{"formula": "H₃PO₄-induced Si–O bond scission in Si(CH₃)₂(OH)–OSi(OH)₃ (low-k OSG cluster model) in water", "case": "3 additional explicit water molecules, 1 M etchant, direct pathway without adduct formation", "xc": "r2SCAN-D4/SMD//B3LYP-D4", "remark": "this method missed its lab check", "ΔGTS vs. isolated reactants (Si–O formation + Si–O scission + 2 H transfers, T = 25 °C) [kJ/mol]": 89.8, "ΔG of the product complex vs. separated reactants (25 °C) [kJ/mol]": 8.1}
{"formula": "oxidation of the Ge–Ge bond in the Ge model cluster GeH₂(GeH₃)-GeH₃ by aqueous H₂O₂", "case": "oxidation in a single elementary step, 1 molar etchant, 3 more waters included explicitly", "xc": "ωB97M-V/C-PCM//B3LYP-D4", "remark": "this method missed its lab check; probably too high, as this functional overestimates saddles with a long O-O bond", "Gibbs energy of the transition state relative to the separated reactants (2 Ge-O bonds form, Ge-Ge breaks, O-O breaks and 4 H transfers, 25 °C) [kJ/mol]": 179.6}